Calculated properties

DFT-r2SCAN run on hexagonal ZrVB4 (space group P6/mmm), lattice fixed to that of TaVB4 finished: density of states within about 0.2 eV of the Fermi energy = 0.275 states/eV per atom, Drude plasma energy ħω_p averaged over directions = 6.067 eV, free-carrier plasma energy in the ab plane = 6.392 eV, Drude plasma frequency for light polarized along c = 5.360 eV, (ρλ)_avg over directions = 8.881 10⁻¹⁶ Ω m², ab-plane ρ × λ = 8.019 10⁻¹⁶ Ω m²
DFT (LDA) run on hexagonal ScAl2 (space group P6/mmm) finished: density of states within about 0.2 eV of the Fermi energy = 0.368 states/eV per atom, avg. Fermi velocity v_F = 5.664 10⁵ m/s
OFR2 run on BaGaGe (space group P-6m2), on the lattice of BaAuGe finished: density of states within about 0.2 eV of the Fermi energy = 0.521 states/eV per atom, avg. Fermi velocity v_F = 5.238 10⁵ m/s
DFT (LDA) run on tetragonal MoFe2InN (space group P4/mmm) finished: density of states within about 0.2 eV of the Fermi energy = 0.656 states/eV per atom, spin polarization near the Fermi level = -54.79 %, max. atomic spin moment m_s = 1.841 μ_B
WC run on trigonal Zr2TiVN4 (space group P3m1) finished: density of states within about 0.2 eV of the Fermi energy = 0.539 states/eV per atom
DFT-PBEsol run on orthorhombic La2Sc3P4As (space group Imm2), (010) plane strained biaxially by +0.8% finished: density of states within about 0.2 eV of the Fermi energy = 0.138 states/eV per atom, E_strain = 1.813 meV atom⁻¹, mean in-plane stress σ_∥ (positive = tensile) = 1.632 GPa
DFT-PBEsol run on HfVSn (space group I4/mmm) finished: density of states within about 0.2 eV of the Fermi energy = 0.606 states/eV per atom, G_H = 45.51 GPa, E_VRH = 123.0 GPa, single-crystal elastic constant C11 = 148.2 GPa, single-crystal elastic constant C12 = 127.1 GPa, single-crystal elastic constant C13 = 124.0 GPa
DFT (LDA) run on tetragonal Sc2MoAl5 (space group I4mm) finished: density of states within about 0.2 eV of the Fermi energy = 0.483 states/eV per atom
rev-vdW-DF2 run on V5Pt (space group Cmmm) finished: density of states within about 0.2 eV of the Fermi energy = 0.862 states/eV per atom
AM05 run on orthorhombic CaRh2B2 (space group Fddd) finished: density of states within about 0.2 eV of the Fermi energy = 0.199 states/eV per atom
DFT-HSE06 run on tetragonal ZrAuGa2 (space group P4/mmm) (remark: doubtful: the k-mesh, or the interpolation on it, may be too coarse) finished: density of states within about 0.2 eV of the Fermi energy = 0.265 states/eV per atom
DFT-HSE06 run on tetragonal Ni3Sb (space group I4/mmm) finished: density of states within about 0.2 eV of the Fermi energy = 0.478 states/eV per atom, avg. Fermi velocity v_F = 6.872 10⁵ m/s, G_H = 42.83 GPa, E_VRH = 119.4 GPa, single-crystal elastic constant C11 = 252.7 GPa, single-crystal elastic constant C12 = 120.9 GPa
r2SCAN-L run on YZn2Al2 (space group I4/mmm) finished: density of states within about 0.2 eV of the Fermi energy = 0.271 states/eV per atom
DFT-HSE06 run on orthorhombic Y2NiAg (space group Amm2), sheared by +4.5% between the [001] and [100] axes finished: density of states within about 0.2 eV of the Fermi energy = 0.526 states/eV per atom, avg. Fermi velocity v_F = 4.836 10⁵ m/s, E_strain = 3.754 meV atom⁻¹, shearing stress (τ) = 1.152 GPa
DFT-r2SCAN run on ScGa2 (space group P6/mmm) finished: density of states within about 0.2 eV of the Fermi energy = 0.368 states/eV per atom, avg. Fermi velocity v_F = 6.310 10⁵ m/s
AM05 run on hexagonal SrAg5 (space group P6/mmm) finished: density of states within about 0.2 eV of the Fermi energy = 0.393 states/eV per atom
rev-vdW-DF2 run on CsCl-type CoFe, (110) plane strained biaxially by +2.4% finished: density of states within about 0.2 eV of the Fermi energy = 0.857 states/eV per atom, avg. Fermi velocity v_F = 3.461 10⁵ m/s, spin polarization near the Fermi level = -63.06 %, max. atomic spin moment m_s = 2.744 μ_B, E_strain = 14.43 meV atom⁻¹, mean in-plane stress σ_∥ (positive = tensile) = 8.282 GPa [lab value: unstrained CoFe (Pm-3m): ordered moment = 2.9 μB (for Fe)]
vdW-DF-cx run on cubic TiCo2Ge (space group Fm-3m), biaxially strained by +2% in the (110) plane, cell otherwise fixed finished: density of states within about 0.2 eV of the Fermi energy = 0.626 states/eV per atom, avg. Fermi velocity v_F = 2.034 10⁵ m/s, spin polarization near the Fermi level = -7.60 %, max. atomic spin moment m_s = 0.901 μ_B
mBEEF run on orthorhombic In4AlP4Bi (space group Imm2) finished: density of states within about 0.2 eV of the Fermi energy = 0.054 states/eV per atom
DFT (LDA) run on tetragonal Cu5InGe (space group P4/mmm) finished: density of states within about 0.2 eV of the Fermi energy = 0.338 states/eV per atom
DFT (LDA) run on orthorhombic NbPd2 (space group Cmcm), lattice fixed to that of NbNi2 finished: density of states within about 0.2 eV of the Fermi energy = 0.699 states/eV per atom
DFT-r2SCAN run on Lu2ScZrP4 (space group P2/m) finished: density of states within about 0.2 eV of the Fermi energy = 0.202 states/eV per atom
TPSS run on cubic Si3Sn (space group Pm-3m) (remark: doubtful) finished: density of states within about 0.2 eV of the Fermi energy = 0.385 states/eV per atom
r2SCAN+rVV10 run on trigonal Zr2SSe2Te (space group P3m1) finished: density of states within about 0.2 eV of the Fermi energy = 0.147 states/eV per atom
PBEsol+SOC run on tetragonal LaCo2Ga2B (space group P4/mmm) finished: density of states within about 0.2 eV of the Fermi energy = 0.558 states/eV per atom, max. atomic spin moment m_s = 0.683 μ_B, highest atom-resolved orbital moment m_L in absolute value = 0.034 μ_B
BLYP run on rhombohedral Cd5S2Se3 (space group R-3m) finished: density of states within about 0.2 eV of the Fermi energy = 0.214 states/eV per atom
DFT-PBEsol run on tetragonal SrRhGa (space group P4/nmm) finished: density of states within about 0.2 eV of the Fermi energy = 0.311 states/eV per atom
WC run on cubic TiCo2Ga (space group Fm-3m), (001) plane strained biaxially by +1.5% finished: density of states within about 0.2 eV of the Fermi energy = 0.492 states/eV per atom, avg. Fermi velocity v_F = 2.703 10⁵ m/s, spin polarization near the Fermi level = 67.59 %, max. atomic spin moment m_s = 0.572 μ_B
DFT-PBEsol run on cubic trimanganese silicide (Mn3Si) (space group Pm-3m) finished: density of states within about 0.2 eV of the Fermi energy = 1.018 states/eV per atom, avg. Fermi velocity v_F = 1.989 10⁵ m/s, spin polarization near the Fermi level = 64.52 %, G_H = 78.15 GPa, E_VRH = 211.1 GPa, single-crystal elastic constant C11 = 268.7 GPa
HSE03 run on cubic Hf4N (space group Pm-3m), -0.75% uniaxial strain parallel to [001] finished: density of states within about 0.2 eV of the Fermi energy = 0.821 states/eV per atom, E_strain = 0.564 meV atom⁻¹, axial stress under uniaxial loading (tensile positive) = -1.366 GPa
rSCAN run on orthorhombic LaAuZn2Sn (space group Imm2) finished: density of states within about 0.2 eV of the Fermi energy = 0.341 states/eV per atom
DFT (LDA) run on BaNa2La (space group P4/mmm), on the lattice of BaCa2La finished: density of states within about 0.2 eV of the Fermi energy = 1.842 states/eV per atom, avg. Fermi velocity v_F = 2.249 10⁵ m/s